1. the gas-phase reaction WEt5 → WHEt4 + C2H4: r²SCAN-D4//PBE0-D3(BJ) (remark: not checked against measurements) reaction enthalpy ΔH_r at T = 298 K 94.3 kJ mol⁻¹
2. gas-phase reaction WOCl3 → WOCl2 + Cl: r²SCAN+rVV10//PBE0-D3(BJ) (remark: a ground state's spin is unsure) reaction enthalpy Δ_rH at T = 298 K 378.7 kJ mol⁻¹
3. gas-phase reaction cyclo[CHCHCHCHCHCHCHCH] → cyclo[CCHCHCHCHCHCHCH] + H: PBE0-D3(BJ) reaction enthalpy Δ_rH at T = 298 K 380.9 kJ mol⁻¹, entropy change of the reaction at 298 K and 1 bar 131 J/(mol K)
4. gas-phase reaction O3 → O2 + O: rev-vdW-DF2//PBE0-D3(BJ) (remark: not checked against measurements) reaction enthalpy Δ_rH at T = 298 K 168.6 kJ mol⁻¹
5. gas-phase reaction SiH2(NMe2)2 + HF → SiH2F(NMe2) + HNMe2: r²SCAN-D4//PBE0-D3(BJ) (remark: not checked against measurements) reaction enthalpy ΔH_r at T = 298 K -87.3 kJ mol⁻¹
6. gas-phase reaction AlCl2(OiPr) → AlCl2(OH) + propene: ωB97M-V//PBE0-D3(BJ) (remark: not checked against measurements) reaction enthalpy ΔH_r at T = 298 K 59.1 kJ mol⁻¹, reaction Gibbs energy, Δ_rG, at T = 298 K and p = 1 bar 5 kJ mol⁻¹, reaction Gibbs energy, Δ_rG, at T = 500 K and p = 1 bar -34 kJ mol⁻¹, reaction Gibbs energy, Δ_rG, at T = 700 K and p = 1 bar -74 kJ mol⁻¹
7. gas-phase reaction HfCpCl3 + SiCl(OSiH3)3 → HfCl4 + Si(OSiH3)3(cyclo[CHCHCHCHCH]), second reactant: a molecular model of a chloride; surface modeled: silica: ωB97M-V//ωB97X-D3(BJ) (remark: not checked against measurements) enthalpy change of the reaction at 298 K 89.2 kJ mol⁻¹, ΔG_r at 1 bar and 100 °C 101.6 kJ mol⁻¹, ΔG_r at 1 bar and 200 °C 104.3 kJ mol⁻¹, ΔG_r at 1 bar and 300 °C 106.9 kJ mol⁻¹, ΔG_r at 1 bar and 400 °C 109.4 kJ mol⁻¹
8. gas-phase reaction Rh(C5Me5)(chd) + H2 → RhH(chd) + C5Me5H, chd: 1,3-cyclohexadiene: PBE0-D3(BJ) (remark: not checked against measurements) reaction enthalpy ΔH_r at T = 298 K 242.0 kJ mol⁻¹, ΔrS(298 K, 1 bar) 80 J/(mol K)
9. gas-phase reaction P(OEt)3 + H2O → P(OH)(OEt)2 + EtOH: CCSD(T)//PBE0-D3(BJ) (remark: not checked against measurements) reaction enthalpy ΔH_r at T = 298 K 12.9 kJ mol⁻¹
10. gas-phase abstraction from NbCl5 by CH3 to form NbCl4 and CH3Cl: PBE0-D3(BJ)//ωB97X-D3(BJ) (remark: the same calculation in ωB97M-V missed its lab check on transition metals' reaction enthalpies) enthalpy change of the reaction at 298 K -69.6 kJ mol⁻¹
11. the gas-phase reaction Al(CH3)BrCl → AlBr + CH3Cl: CCSD(T)//PBE0-D3(BJ) (remark: not checked against measurements) reaction enthalpy Δ_rH at T = 298 K 290.3 kJ mol⁻¹
12. gas-phase reaction Al(iPr-amd)Cl2 → AlCl2 + iPr-amd, iPr-amd: N,N'-diisopropylacetamidinate: ωB97M-V//PBE0-D3(BJ) in PySCF (remark: not checked against measurements) reaction enthalpy Δ_rH at T = 298 K 535.5 kJ mol⁻¹
13. the gas-phase reaction AlI3 → AlI2 + I: PBE0-D3(BJ) (remark: not checked against measurements) reaction enthalpy Δ_rH at T = 298 K 313.1 kJ mol⁻¹, entropy change of the reaction at 298 K and 1 bar 141 J/(mol K)
14. the gas-phase reaction Ru(dmpd)2 → Ru(CH3C(CH2)CHC(CH2)CH2)(dmpd) + H, dmpd: 2,4-dimethylpentadienyl: PBE0-D3(BJ) (remark: not checked against measurements) reaction enthalpy Δ_rH at T = 298 K 374.7 kJ mol⁻¹, entropy change of the reaction at 298 K and 1 bar 123 J/(mol K)
15. the gas-phase reaction TaHI4 → TaI3 + HI: CCSD(T)//PBE0-D3(BJ) (remark: not checked against measurements) reaction enthalpy ΔH_r at T = 298 K 239.5 kJ mol⁻¹
16. gas-phase reaction Al(iPr-amd)(CH3)2 → Al(iPr-amd) + C2H6, iPr-amd: N,N'-diisopropylacetamidinate: optB88-vdW//PBE0-D3(BJ) (remark: not checked against measurements) reaction enthalpy Δ_rH at T = 298 K 180.7 kJ mol⁻¹